MACE-MPA-0+D3(BJ) (machine-learned potential) run on HfSnGe2O8 [Cmm2], +0.75% equibiaxial strain in (001) finished: V/N = 11 Å^3/atom